Simulation summary

Crystal & Space group & Theory & Remark & Magnetic moment [μB/atom] & lab value \\
\hline
Ca4IrO6 & R-3c & DFT-r2SCAN & the magnetic order is undecided & 0.09 & - \\
BaZnGe (barium zinc germanide) & P6_3/mmc & DFT-r2SCAN & - & 0.00 & - \\
In4Bi3P (indium bismuth phosphide) & P-43m & r²SCAN+rVV10 & - & 0.00 & - \\
VO(OH)2 & C2/c & r²SCAN+U+rVV10 & the magnetic order is undecided & 0.17 & - \\
Cu2Sb-type Mn2Sb & - & DFT-r2SCAN & the magnetic order is undecided & 0.29 & saturation moment per atom = 0.624 μB (Cu2Sb (C38) type, extrapolated to 0 K, magnetization) \\
intermetallic TcCuAl2 & P4/mmm & DFT-r2SCAN & - & 0.00 & - \\
TbSc2 & R-3m & DFT-r2SCAN & 4f moments left out & 0.00 & - \\
CaCu3Ni4O12 (calcium copper nickel oxide) & Im-3 & DFT-r2SCAN & - & 0.15 & - \\
cubic KAlO2 & - & DFT-r2SCAN & - & 0.00 & - \\
Fe5B2 (iron boride) & Cmmm & DFT-r2SCAN & - & 1.74 & - \\
intermetallic Sm3Mg2Al & P4/mmm & DFT-r2SCAN & 4f moments left out; the magnetic order is undecided & 0.00 & - \\
intermetallic Gd2CoAl4Sn2 & I4/mmm & DFT-r2SCAN & - & 0.00 & - \\
L10 FeAu & - & DFT-r2SCAN & - & 1.56 & - \\
intermetallic SrYRh4 & F-43m & DFT-r2SCAN & - & 0.00 & - \\
BaNi4O8 (barium nickel oxide) & R-3m & r²SCAN+U & - & 0.00 & - \\
Mn6FeGaN2 & Fm-3m & DFT-r2SCAN & - & 0.00 & - \\
Ba3Fe2Ga2Al2O12 & P21 & r²SCAN+U & - & 0.00 & - \\
intermetallic Sr3Rh4Pb13 & Pm-3n & DFT-r2SCAN & - & 0.00 & - \\
clinoenstatite (MgSiO3) & P21/c & DFT-r2SCAN & - & 0.00 & - \\
intermetallic Pr2Sm3Sn4 & P2_1/c & DFT-r2SCAN & 4f moments left out & 0.00 & - \\
Sc2BeSi (scandium beryllium silicide) & P2_1/m & DFT-r2SCAN & - & 0.14 & - \\
intermetallic Hf4CoAg & F-43m & DFT-r2SCAN & the magnetic order is undecided & 0.03 & - \\
RbIrF6 (rubidium iridium fluoride) & R-3m & DFT-r2SCAN & - & 0.00 & - \\
intermetallic Y4MnGa12 & Im-3m & DFT-r2SCAN & - & 0.14 & - \\